Simulation summary

| Crystal | Space group | Method | Remark | Mixing energy relative to Cd and Ag in the Fm-3m structure [meV/atom] |
|---|---|---|---|---|
| Cd7Ag | Fm-3m | r²SCAN | doubtful | -9.099 |